Crystal, Space group, Case, Theory, Remark, Result
caesium hexachlorogermanate, No. 225, -, HSE06@PBE, -, theoretical band gap 3.32 eV
zirconium pentatelluride, -, two-dimensional (2D) nanosheet, DFT (PBEsol), -, theoretical band gap 0.00 eV
ordered MoS₁.₅Te₀.₅, No. 156, "neutral vacant molybdenum site (Va_{Mo}) (next to 3 S and 3 Te), 24-site supercell", rev-vdW-DF2, "doubtful: the moment doesn't fit the electron count, so bands are partly filled on this k-mesh", total magnetic moment per cell 0.673 Bohr magnetons; maximum local spin moment 0.093 Bohr magnetons
rock-salt potassium iodide, -, "tellurium replacing iodine (Te_{I}), 1 in every 16 substituted", vdW-DF-C09, -, total magnetic moment per cell 1 Bohr magnetons; maximum local spin moment 0.798 Bohr magnetons
ferroelectric LiTaO3, R3c, "Hf substituting for Ta, 12.5% Hf", DFT (PBE), -, a-axis lattice constant 5.206 Å; c-axis lattice parameter 14.00 Å; average bond length at the dopant site (6 nearest neighbors) 2.076 Å; relative change in mean atomic volume 1.049 %
CdZn2SSe2, P3m1, -, DFT (PBEsol), -, theoretical band gap 1.10 eV
zirconium silver antimonide Zr₅AgSb₃, No. 193, -, DFT (PBEsol), -, density of states within about 0.4 eV of the Fermi energy 0.658 states/eV per atom
ordered GeS₀.₂₅Se₀.₂₅Te₀.₅, No. 8, "(010) slab, film thickness 4.0 Å", DFT (PBEsol), -, E_surf 0.26 J/m²
aluminum indium oxide AlInO₃, No. 194, "(101̄0) slab, film thickness 5.6 Å", MACE-MPA-0 (machine-learned potential), -, E_surf 0.75 J/m²
ordered RbBSe₁.₂₅S₁.₇₅, No. 1, -, DFT (PBEsol), -, "directionally averaged hole effective mass (harmonic mean) 1.138 m₀; energy of mixing ΔE_mix (reference states: RbBSe₃ and RbBS₃, both in space group P21/c) -8.095 meV per atom"
cadmium tantalum vanadium oxide CdTaVO₆, No. 8, -, LDA+U, doubtful: it includes the strain energy of another functional's geometry, "energy of mixing ΔE_mix (reference states: CdV₂O₆ and CdTa₂O₆, both in space group C2/m) 12.51 meV per atom"
ordered Hg₀.₅Zn₀.₅Te, No. 156, "(112̄0) slab, film thickness 6.7 Å", PBE+D3, -, ionization potential (IP) 5.29 eV